## NpTcB4 (Cmmm)
r2SCAN meta-GGA results
density: 10.07 g/cm³
cohesive energy: 6.52 eV/atom
states at Fermi level: 0.367 per eV per atom

## tantalum niobium nitride TaNbN2 (P-6m2)
r2SCAN meta-GGA results
density: 11.58 g/cm³
energy above competing phases: 11 meV/atom
cohesive energy: 7.33 eV/atom
states at Fermi level: 0.04 per eV per atom

## sodium magnesium chloride NaMgCl3 (R-3)
DFT (PBE) results
density: 2.15 g/cm³
energy above competing phases: 10 meV/atom
cohesive energy: 3.25 eV/atom

## magnesium indium gallium telluride MgInGaTe4 (R3m)
r²SCAN+rVV10 results
density: 5.27 g/cm³
energy above competing phases: 26 meV/atom
cohesive energy: 3.07 eV/atom

## potassium sodium iron oxide K2NaFeO2 (P42/mnm)
r2SCAN meta-GGA results
density: 2.57 g/cm³
energy above competing phases: 75 meV/atom
cohesive energy: 3.41 eV/atom

## CaMg2 (P63/mmc)
r2SCAN meta-GGA results
density: 1.74 g/cm³
energy above competing phases: -54 meV/atom
cohesive energy: 1.97 eV/atom
states at Fermi level: 0.57 per eV per atom

## barium europium tantalum oxide Ba2EuTaO6 (I4/m)
r2SCAN meta-GGA results
density: 7.56 g/cm³
energy above competing phases: -57 meV/atom
cohesive energy: 6.39 eV/atom

## SrAl2ThO6 (R32)
r2SCAN meta-GGA results
density: 7.26 g/cm³
cohesive energy: 6.73 eV/atom

## sodium gold antimonide NaAuSb (Cmcm)
r2SCAN meta-GGA results
density: 7.41 g/cm³
energy above competing phases: 44 meV/atom
cohesive energy: 2.73 eV/atom
states at Fermi level: 0.14 per eV per atom

## rubidium potassium palladium fluoride RbKPd2F6 (P4/mmm)
r2SCAN meta-GGA results
density: 4.78 g/cm³
energy above competing phases: -2 meV/atom
cohesive energy: 3.64 eV/atom

## mercury chloride HgCl (P62)
r²SCAN+rVV10 results
density: 7.32 g/cm³
cohesive energy: 1.74 eV/atom
lab value: HgCl (I4/mmm): cohesive energy 1.6355 eV per atom (enthalpy of atomisation at 298 K); HgCl (calomel, tetragonal, I4/mmm): density 7.15 g/cm³

## KBiP2S6 (P21)
r²SCAN+rVV10 results
density: 3.49 g/cm³
energy above competing phases: -30 meV/atom
cohesive energy: 3.54 eV/atom

## potassium copper zirconium telluride K2Cu2ZrTe4 (P42/nnm)
r2SCAN meta-GGA results
density: 4.83 g/cm³
cohesive energy: 3.57 eV/atom

## strontium zinc antimonide SrZnSb2 (Imm2)
r2SCAN meta-GGA results
density: 5.84 g/cm³
energy above competing phases: -2 meV/atom
cohesive energy: 2.77 eV/atom
states at Fermi level: 0.051 per eV per atom

## yttrium silver selenide YAgSe2 (P212121)
r2SCAN meta-GGA results
density: 5.91 g/cm³
energy above competing phases: 10 meV/atom
cohesive energy: 4.44 eV/atom
lab value: density 5.79 g/cm³ (orthorhombic, AgErSe2 type, X-ray density)

## Fe3Ga3O6(BO3)2 (P21/m)
r2SCAN meta-GGA results
density: 4.81 g/cm³
energy above competing phases: 34 meV/atom
cohesive energy: 5.48 eV/atom

## neptunium plutonium oxide NpPuO4 (P4/mmm)
r2SCAN meta-GGA results
density: 11.39 g/cm³
cohesive energy: 6.79 eV/atom

## PbMn2OF4 (Imm2)
r²SCAN+U results
density: 5.88 g/cm³
energy above competing phases: 67 meV/atom

## K3Nb3Si2O13 (P-62m)
r²SCAN+rVV10 results
density: 3.96 g/cm³
energy above competing phases: 10 meV/atom
cohesive energy: 6.22 eV/atom

## copper rhenium oxide CuReO4 (P63)
r2SCAN meta-GGA results
density: 3.60 g/cm³
cohesive energy: 5.20 eV/atom
lab value: CuReO4 (phase not stated): density 5.7 g/cm³

## ZnVBrCl3 (Pmc21)
r²SCAN+U results
density: 3.24 g/cm³
energy above competing phases: 92 meV/atom

## cesium vanadium oxide CsV2O5 (P4/n)
r²SCAN+U results
density: 3.44 g/cm³
lab value: CsV2O5 (monoclinic, P21/c): density 3.87 g/cm³

## cesium rubidium cobalt oxide CsRbCo2O6 (Pmc21)
r2SCAN meta-GGA results
density: 4.04 g/cm³
cohesive energy: 3.87 eV/atom

## CoAsTe (Pbca)
r2SCAN meta-GGA results
density: 7.96 g/cm³
energy above competing phases: 0 meV/atom
cohesive energy: 3.51 eV/atom